| Crystal | Space group | Functional | CIELAB lightness | a* (CIELAB colour) | CIE 1976 b* coordinate | C* (CIELAB color) |
|---|---|---|---|---|---|---|
| orthorhombic Fe₃Ge | #59 | r2SCAN | 78 | 0.00 | 3 | 3 |
| orthorhombic CeMoN₃ | #62 | r2SCAN | 72 | 0.00 | 1 | 1 |
| orthorhombic Mg₅TaIr₆ | #71 | r2SCAN | 78 | -1 | 5 | 6 |
| hexagonal YPd₂Ga₃ | #191 | r2SCAN | 77 | 0.00 | 12 | 12 |